Formula, Space group, Method, Remark, "E_mix (ref. Na3SbS2Se2 and K3SbS2Se2, both Fmm2) [meV per atom]"
KNa2SbS2Se2, Fmm2, WC, doubtful: it includes the strain energy of another functional's geometry, -14.10